DFT results

At the PBEsol ΔSCF on r²SCAN+rVV10 geometries level, a surface Hf atom (bonded to 5 F and 3 O; 2.1 Å below the adsorbate-free surface's top heavy atom) beside reacted HfI4 (split into HfI3 (on F) and I (on Hf)) on fluorinated monoclinic HfO2(-111) surface (18.3 F/nm²) (adsorption density 0.76 nm⁻²) (remark: its lab check passed, but had no case like this; the surface is metastable, as it has a lower form; other products may be lower; less sure for a transition metal in a compound) shows a core-level Hf 4f7/2 binding-energy shift (relative to the substrate's own line) of 0.39 eV.
At the r²SCAN ΔSCF on r²SCAN+rVV10 geometries level, a Hf atom (in Cl3H2Hf2O3; bonded to 3 O, and to 2 O of the surface) of the adsorbed product of the step Hf-O-H* + HfCl4 → Hf-O-HfCl3* + HCl (earlier: HfCl4 binds at O-H and loses Cl as HCl, then H2O replaces the grafted group's Cl with OH, releasing HCl (three times)) on α-cristobalite SiO2(101) surface with 4.9 single silanol groups per nm² (adsorption density 0.61 nm⁻²) (remark: not checked against measurements; the product may have lower forms; less sure for a transition metal in a compound) shows a core-level Hf 4f7/2 binding-energy shift (relative to Hf bonded to 4 Cl in gaseous HfCl4) of -1.17 eV, an initial-state part of the Hf 4f7/2 shift (relative to Hf bonded to 4 Cl in gaseous HfCl4) of -0.82 eV and a final-state (screening) part of the Hf 4f7/2 shift (relative to Hf bonded to 4 Cl in gaseous HfCl4) of -0.35 eV.